Computed values

Q: What does MACE-MPA-0+D3(BJ) (machine-learned potential) give for Cs₂SrMg₂S₄ [#12] ((001) plane strained biaxially by +1.6%, remaining dimensions unchanged) (remark: without LO-TO splitting)?
A: The maximum zone-center phonon frequency (no LO-TO splitting) is 347 cm⁻¹.

Q: What does r2SCAN meta-GGA give for Ti₅TaAu₂ [#115]?
A: The bulk resistivity at room temperature is 33.3 μΩ·cm.

Q: What does vdW-DF-cx give for IrMnTe₄ [#10]?
A: The density of states N(E) averaged over approximately EF ± 0.2 eV is 0.459 states/eV per atom, the spin polarization ratio near the Fermi energy is 0.02 % and the largest single-site spin moment (m_max) is 3.425 Bohr magnetons.

Task: estimate the r2SCAN meta-GGA result for La₂ScSn₂ [#71] (cell parameters taken from La₂ScGe₂).
Answer: density of states N(E) averaged over approximately EF ± 0.2 eV 0.854 states/eV per atom, orientationally averaged unscreened plasma frequency 2.634 eV and orientation-averaged ρλ product 24.12 10⁻¹⁶ Ω m²

Task: estimate the GFN1-xTB (tight binding) result for Si₂CGe [#156] ((0001) in-plane biaxial strain of +1.6%).
Answer: atomic volume 17.0 Å³ per atom

Task: estimate the r2SCAN+D3(BJ) result for Po₃TeSe₈ [#10].
Answer: calculated band gap 0.49 eV

Q: What does optB86b-vdW give for CsO₃ [#4]?
A: The calculated band gap is 0.00 eV.

Q: What does MACE-MPA-0 (machine-learned potential) give for La3Y3Zn3AlTl2 [Imm2]?
A: The bulk modulus is 52 GPa.